Simulation summary

Task: estimate the one-shot HSE06 on r2SCAN+rVV10 orbitals and geometries result for an unsupported 6-cation-layer HfO₂ (100) slab cleaved from the antipolar Pbca phase (indexed on a 10.0 × 5.2 × 5.0 Å cell, bare) (remark: not checked against measurements).
Answer: surface energy γ (mean of both faces) 1.96 J/m^2, total energy relative to the bulk m-phase (P21/c) 592.4 meV per cation and E_rel of the parent crystal (reference: bulk monoclinic P21/c) 56.9 meV per cation

Task: estimate the r2SCAN on r2SCAN+rVV10 geometries result for a freestanding ZrO₂ membrane with (001) faces and 6 cation layers, derived from the polar oIII polymorph (Pca2_1) (polar axis c, with 3 H2O taken up on each face and 1 × (H⁺ taken off on the positive face and H⁺ added on the negative face) per 27 Å² cell) (remark: not checked against measurements).
Answer: surface energy γ (mean of both faces, relative to the crystal and free H2O at 0 K) -0.55 J/m^2, E_form from bulk monoclinic P21/c and free molecular H₂O at 0 K -103.0 meV per cation and E_rel of the parent crystal (reference: bulk monoclinic P21/c) 50.0 meV per cation

Q: What does HSE06 on r2SCAN+rVV10 geometries give for a freestanding Hf₀.₅Zr₀.₅O₂ membrane with (100) faces and 7 cation layers, derived from the polar oIII polymorph (Pca2_1) (polar axis c, Hf and Zr in alternate planes, bare) (remark: not checked against measurements)?
A: The surface energy γ (mean of both faces) is 1.45 J/m^2, the total energy relative to the bulk m-phase (P21/c) is 396.5 meV per cation, the E_rel of the parent crystal (reference: bulk monoclinic P21/c) is 66.5 meV per cation and the vacuum level offset ΔE_vac (positive polar face minus negative polar face) is -0.25 eV.

Q: What does r2SCAN on r2SCAN+rVV10 geometries give for a freestanding anatase (I41/amd) TiO₂ (101) slab with 4 cation layers (2×1 cell, with 2 NH3 taken up on each face per 39 Å² cell) (remark: not checked against measurements)?
A: The surface energy γ (mean of both faces, relative to the crystal and free NH3 at 0 K) is -0.08 J/m^2 and the reaction energy per NH₃ taken up by the bare film (negative if exothermic) is -0.903 eV.

Q: What does LDA on r2SCAN+rVV10 geometries give for a free-standing rutile (P42/mnm) GeO₂(110) slab with 4 cation layers (at -2% biaxial strain, bare) (remark: not checked against measurements)?
A: The surface energy γ (mean of both faces, relative to the equally strained crystal) is 1.25 J/m^2, the energy relative to the bulk rutile (P42/mnm) phase without strain is 365.7 meV per cation, the energy of the equally strained crystal that it was cut from relative to the bulk rutile (P42/mnm) phase without strain is 30.4 meV per cation and the absolute difference in E_vac between the top and bottom surfaces is 0.00 eV.